Calculated properties

formula & case & functional & remark & Gibbs free energy of TS3 (2 H transfers) relative to the separated reactants at 25 °C [kJ/mol] \\
\hline
the aqueous cleavage of the Si-Si bond of SiF3-Si(GeH3)3 (a cluster model of SiGe) by water & 3 further explicit waters, in pure water, associative path & LC-ωPBE-D3(BJ)/SMD//B3LYP-D4 & this method missed its lab check; in ωB97M-V/SMD it lies below a neighboring minimum, so is no barrier from that side & 78.7 \\